## BiSb (space group R3m)
r²SCAN+rVV10 results
abs. cross section per particle volume (small sphere in water, 400–700 nm): 6.5 μm²/μm³
abs. cross section per particle volume (small sphere in water, 700–1350 nm): 2.0 μm²/μm³

## Mg3Pd2Au3 (space group Pmmm)
r2SCAN results
abs. cross section per particle volume (small sphere in water, 400–700 nm): 25 μm²/μm³
abs. cross section per particle volume (small sphere in water, 700–1350 nm): 3.8 μm²/μm³

## HfTiV4 (space group F-43m)
r2SCAN results
abs. cross section per particle volume (small sphere in water, 400–700 nm): 11 μm²/μm³
abs. cross section per particle volume (small sphere in water, 700–1350 nm): 3.9 μm²/μm³

## CeRuPO (space group P4/nmm)
r2SCAN results
abs. cross section per particle volume (small sphere in water, 400–700 nm): 17 μm²/μm³
abs. cross section per particle volume (small sphere in water, 700–1350 nm): 6.4 μm²/μm³

## La2Ni4SnGe3 (space group P-4m2)
r2SCAN results
abs. cross section per particle volume (small sphere in water, 400–700 nm): 19 μm²/μm³
abs. cross section per particle volume (small sphere in water, 700–1350 nm): 7.9 μm²/μm³

## WMoC (space group P21/c)
r2SCAN results
abs. cross section per particle volume (small sphere in water, 400–700 nm): 12 μm²/μm³
abs. cross section per particle volume (small sphere in water, 700–1350 nm): 4.1 μm²/μm³

## SrPd2SnSb (space group P4/nmm)
r2SCAN results
abs. cross section per particle volume (small sphere in water, 400–700 nm): 35 μm²/μm³
abs. cross section per particle volume (small sphere in water, 700–1350 nm): 5.9 μm²/μm³

## Ba2Rh2Sn2N (space group C2/m)
r2SCAN results
abs. cross section per particle volume (small sphere in water, 400–700 nm): 21 μm²/μm³
abs. cross section per particle volume (small sphere in water, 700–1350 nm): 7.9 μm²/μm³

## ScIrAl (space group Pnma)
r2SCAN results
abs. cross section per particle volume (small sphere in water, 400–700 nm): 13 μm²/μm³
abs. cross section per particle volume (small sphere in water, 700–1350 nm): 5.5 μm²/μm³

## UCoSn (space group P-62m)
r2SCAN results
abs. cross section per particle volume (small sphere in water, 400–700 nm): 12 μm²/μm³
abs. cross section per particle volume (small sphere in water, 700–1350 nm): 3.4 μm²/μm³

## V2CP MAX phase
r2SCAN results
abs. cross section per particle volume (small sphere in water, 400–700 nm): 14 μm²/μm³
abs. cross section per particle volume (small sphere in water, 700–1350 nm): 4.7 μm²/μm³

## Ti4CAs2N (space group P-3m1)
r2SCAN results
abs. cross section per particle volume (small sphere in water, 400–700 nm): 14 μm²/μm³
abs. cross section per particle volume (small sphere in water, 700–1350 nm): 5.6 μm²/μm³

## Cu3Te4 (space group C2/m)
r²SCAN+rVV10 results
abs. cross section per particle volume (small sphere in water, 400–700 nm): 25 μm²/μm³
abs. cross section per particle volume (small sphere in water, 700–1350 nm): 6.5 μm²/μm³

## Sc3Zr2Bi3 (space group P63/mcm)
r2SCAN results
abs. cross section per particle volume (small sphere in water, 400–700 nm): 14 μm²/μm³
abs. cross section per particle volume (small sphere in water, 700–1350 nm): 7.2 μm²/μm³

## BaAuIn2Sn (space group I4mm)
r2SCAN results
abs. cross section per particle volume (small sphere in water, 400–700 nm): 14 μm²/μm³
abs. cross section per particle volume (small sphere in water, 700–1350 nm): 5.6 μm²/μm³

## Y2Rh3PtGa4 (space group P-4m2)
r2SCAN results
abs. cross section per particle volume (small sphere in water, 400–700 nm): 20 μm²/μm³
abs. cross section per particle volume (small sphere in water, 700–1350 nm): 5.3 μm²/μm³

## VNiB (space group Cmcm)
r2SCAN results
abs. cross section per particle volume (small sphere in water, 400–700 nm): 11 μm²/μm³
abs. cross section per particle volume (small sphere in water, 700–1350 nm): 3.5 μm²/μm³

## Ca4InSn3 (space group Pmm2)
r2SCAN results
abs. cross section per particle volume (small sphere in water, 400–700 nm): 13 μm²/μm³
abs. cross section per particle volume (small sphere in water, 700–1350 nm): 5.4 μm²/μm³

## BaCuIn2Sn (space group I4mm)
r2SCAN results
abs. cross section per particle volume (small sphere in water, 400–700 nm): 13 μm²/μm³
abs. cross section per particle volume (small sphere in water, 700–1350 nm): 5.6 μm²/μm³

## La2Al3Si2 (space group C2/m)
r2SCAN results
abs. cross section per particle volume (small sphere in water, 400–700 nm): 12 μm²/μm³
abs. cross section per particle volume (small sphere in water, 700–1350 nm): 4.3 μm²/μm³

## SmPtGe2 (space group Immm)
r2SCAN results
abs. cross section per particle volume (small sphere in water, 400–700 nm): 12 μm²/μm³
abs. cross section per particle volume (small sphere in water, 700–1350 nm): 6.0 μm²/μm³

## Mg9In2Sn (space group P4/mmm)
r2SCAN results
abs. cross section per particle volume (small sphere in water, 400–700 nm): 8.1 μm²/μm³
abs. cross section per particle volume (small sphere in water, 700–1350 nm): 2.6 μm²/μm³

## Zr6CoZn2 (space group P-62m)
r2SCAN results
abs. cross section per particle volume (small sphere in water, 400–700 nm): 14 μm²/μm³
abs. cross section per particle volume (small sphere in water, 700–1350 nm): 5.0 μm²/μm³

## Ba2Pt4In3Bi (space group P-4m2)
r2SCAN results
abs. cross section per particle volume (small sphere in water, 400–700 nm): 28 μm²/μm³
abs. cross section per particle volume (small sphere in water, 700–1350 nm): 4.1 μm²/μm³